Simulation summary

Calculations on a surface In atom (bonded to 5 O; 3.8 Å below the adsorbate-free surface's top heavy atom) beside the adsorbed product of the step O-H* + O-AlMeCl* → (O)2AlCl* + CH4 (earlier: AlMe2Cl monomer binds at O-H and loses Me as CH4) on amorphous InGaZnO4 with 6.9 OH per nm² (coverage 0.86 per nm²) with r²SCAN+rVV10 (remark: one small patch, and a learned potential made the glass; the surface is metastable, as it has a lower form; the product may have lower forms) yield a shortest In–O bond length of 2.08 Å and a longest In–O bond length of 2.28 Å.